gas-phase reaction between MoBr₄ and SiH₃ yielding MoBr₃ and SiH₃Br by abstraction by ωB97X-D3(BJ) -> Hirshfeld charge on the Mo in the first product 0.47 e, Si-Br distance (new bond in the second product) 2.21 Å, Si-Br Mayer bond order (new bond in the second product) 1.13, Hirshfeld charge on the Si in the second product 0.31 e
gas-phase reaction between MoCl₄ and CH₃ yielding MoCl₃ and CH₃Cl by abstraction by ωB97X-D3(BJ) -> Hirshfeld charge on the Mo in the first product 0.56 e, C-Cl distance (new bond in the second product) 1.77 Å, C-Cl Mayer bond order (new bond in the second product) 0.97, Hirshfeld charge on the C in the second product -0.08 e
gas-phase reaction between MoOF₄ and atomic H yielding MoOF₃ and HF by abstraction by ωB97X-D3(BJ) -> Hirshfeld charge on the Mo in the first product 1.05 e, H-F distance (new bond in the second product) 0.93 Å, H-F Mayer bond order (new bond in the second product) 0.97
gas-phase reaction MoF6 + Si(NH2)3 → MoF5 + SiF(NH2)3, second reactant: a molecular model of a K centre, which is a threefold Si with an unpaired electron; surface modeled: silicon nitride by ωB97X-D3(BJ) -> Hirshfeld charge on the Mo in the first product 1.08 e, Si-F distance (new bond in the second product) 1.61 Å, Si-F Mayer bond order (new bond in the second product) 1.09, Hirshfeld charge on the Si in the second product 0.50 e
gas-phase reaction between MoOF₄ and CH₃ yielding MoOF₃ and CH₃F by abstraction by ωB97X-D3(BJ) -> Hirshfeld charge on the Mo in the first product 1.05 e, C-F distance (new bond in the second product) 1.39 Å, C-F Mayer bond order (new bond in the second product) 0.86, Hirshfeld charge on the C in the second product -0.01 e